Within DFT-PBEsol, ZrFe4Si2(001) surface in #136 (5.5 Å film) is found to have a DOS within ~0.2 eV of EF of 0.939 states/eV per atom, a spin polarisation near the Fermi level of -17.84 % and a maximum atom-resolved spin moment of 2.142 μ_B. Within DFT-r2SCAN, RhAsP(001) surface in #14 (11.0 Å film) is found to have a work function of 4.98 eV. Y2PtAl(110) surface in #123 (10.0 Å film) was studied in DFT-r2SCAN, where its average nearest-neighbor distance equals 2.940 angstrom, its slab thickness d between the centres of the outermost atoms equals 7.671 angstrom and its smallest interatomic separation equals 2.818 angstrom. Within rev-vdW-DF2, TiCuAl2 in P1 is found to have a DOS within ~0.4 eV of EF of 0.645 states/eV per atom. Within vdW-DF-C09, MnIr2Ni6 in P-1 (remark: not the ground state) is found to have a magnetic moment per atom of 0.42 Bohr magnetons per atom. Within DFT-r2SCAN, a neutral Zn(Ti) center in Ti2ZnAl3 in #194 (36-atom cell) is found to have a DOS within ~0.4 eV of EF of 0.558 states/eV per atom. Within DFT-HSE06, Y2V2O7 in C2/m is found to have a maximum atom-resolved spin moment of 1.068 μ_B. Within DFT-r2SCAN, Ta4InC2P in #187 is found to have an a of 3.235 angstrom and a cell length c of 12.88 angstrom. Ta2NbSiC4(11-20) surface in #156 (8.2 Å film) was studied in DFT-r2SCAN, where its DOS within ~0.2 eV of EF equals 0.359 states/eV per atom. Ba2HfNbO6 in #225 was studied in DFT (LDA) (remark: doubtful: it includes the strain energy of another functional's geometry), where its formation energy from the elements equals -3.47 eV atom⁻¹. PtCuGa4(101) surface in #123 (6.7 Å film) was studied in DFT-r2SCAN, where its DOS within ~0.2 eV of EF equals 0.276 states/eV per atom. Within r2SCAN+SOC, BaSr2Zn4(100) surface in #71 (4.4 Å film) is found to have a DOS within ~0.2 eV of EF of 0.965 states/eV per atom.